DFT results

Compound & Space group & System & Method & Remark & Result & measured \\
\hline
ZrTiSi$_{3}$ & Cmmm & - & PET-OMat-S (machine-learned potential) & - & G$_{Hill}$ 69.87 GPa; Young's modulus E in the Hill approximation 173.2 GPa; isotropic Poisson ratio (VRH) 0.239; v$_{L}$ (polycrystal) 6.889 km/s; speed of sound (shear waves, polycrystal) 4.032 km/s; Debye temperature from elastic constants 515.1 K & - \\
HfTa$_{4}$C$_{3}$N & Cm & - & DFT-r2SCAN & - & shortest Ta nearest-neighbour distance 2.124 Å; longest Ta–neighbour distance in the first coordination sphere 2.257 Å & - \\
θ-Al2Cu & I4/mcm & - & AM05 & - & density of electronic states g(E) within roughly 0.2 eV on either side of the Fermi level 0.337 states/eV per atom & - \\
La$_{12}$NiAuIn$_{4}$ & P$\bar{6}$2m & - & DFT-r2SCAN & - & D$_{calc}$ 6.936 g/cm^3; mean distance to the closest neighbouring atom 3.176 Å; unit cell dimension a 9.034 Å; c 8.068 Å; average nearest-neighbor distance at the 6-coordinate Ni site 2.846 Å & - \\
boron monosulfide & P6$_{3}$mc & - & rev-vdW-DF2 & - & ΔE$_{f}$ 0.4 eV/atom & - \\
Cr$_{2}$AuSe$_{4}$ & Fd$\bar{3}$m & - & DFT-PBEsol & - & single-crystal elastic constant C44 23.87 GPa; max. atomic spin moment m$_{s}$ 2.758 μ_B; isotropic Poisson ratio (VRH) 0.390; v$_{L}$ (polycrystal) 4.005 km/s; speed of sound (shear waves, polycrystal) 1.704 km/s; Debye temperature from elastic constants 209.4 K & - \\
C$_{32}$H$_{22}$Br$_{2}$O$_{2}$ & P$\bar{1}$ & pressurized to 2 GPa & SCAN & doubtful & electron band mass 3.79 m_e & - \\
Al$_{3}$BAs$_{3}$Sb & Amm2 & uniaxial [001] strain of -2% & PBEsol+D3 & - & calculated minimum vertical band gap 0.714 eV & - \\
RuO4 & C2/c & - & r²SCAN+D3(BJ) & - & mean atomic volume 15 Å^3/atom & - \\
Mg2CuAlS4 & I-42m & - & DFT-r2SCAN & - & calculated bandgap energy 2.6 eV & - \\
NiSn$_{8}$ & P$\bar{6}$2m & - & PET-OMat-S (machine-learned potential) & - & mean atomic volume 26 Å^3/atom & - \\
K3MoS4 & I-43m & - & MACE-MPA-0 (machine-learned potential) & - & ΔE$_{f}$ -1.0 eV/atom & - \\
Sn$_{3}$SeTe$_{2}$ & P$\bar{3}$m1 & keeping the Pb$_{3}$SeTe$_{2}$ lattice & DFT-r2SCAN & - & lowest optical phonon frequency at Γ (imaginary shown as negative) -76.65 cm^-1 & - \\
C$_{4}$H$_{8}$N$_{10}$O$_{8}$ & P$\bar{1}$ & pressurized to 4.5 GPa & DFT (LDA) & - & directionally averaged hole effective mass (harmonic mean) 2.352 m_e & - \\
yttrium orthoscandate & Pnma & uniaxial [001] strain of -2% & DFT-HSE06 & - & calculated bandgap energy 6.4 eV & YScO3 (amorphous): band gap = 6.0 eV (film) \\
In$_{2}$AlP$_{3}$ & C2/m & - & DFT-PBEsol & - & average nearest-neighbor distance at the 8-coordinate P site 2.844 Å & - \\
Mg$_{2}$Be$_{3}$S$_{4}$Se & Imm2 & - & PET-OMAD-S (machine-learned potential) & - & G$_{Hill}$ 33.72 GPa; Young's modulus E in the Hill approximation 87.62 GPa; isotropic Poisson ratio (VRH) 0.299; v$_{L}$ (polycrystal) 6.674 km/s; speed of sound (shear waves, polycrystal) 3.571 km/s; Debye temperature from elastic constants 455.1 K & - \\
Al$_{2}$BN$_{2}$As & P3m1 & - & DFT-r2SCAN & - & density of electronic states g(E) within roughly 0.4 eV on either side of the Fermi level 0.095 states/eV per atom & - \\
Zr$_{2}$Co$_{2}$Li & Immm & - & DFT (LDA) & - & mean atomic volume 15 Å^3/atom & - \\
Mn$_{2}$CuIn & F$\bar{4}$3m & - & DFT-r2SCAN & - & mean atomic volume 15 Å^3/atom & - \\
Pb$_{3}$HgS$_{4}$ & Pmm2 & - & HSEsol & - & calculated minimum vertical band gap 0.815 eV & - \\
PdB$_{2}$F$_{8}$ & C2/m & - & DFT (LDA) & doubtful: the gap is so narrow that the bands may be crossed or inverted & calculated bandgap energy 0.1 eV & - \\
Co$_{2}$Ag$_{3}$Al$_{3}$ & P4/mmm & - & DFT (LDA) & - & mean atomic volume 14 Å^3/atom & - \\
CaMgCo2Si2 & P-3m1 & at 3 GPa & DFT-PBEsol & - & mean atomic volume 15 Å^3/atom & - \\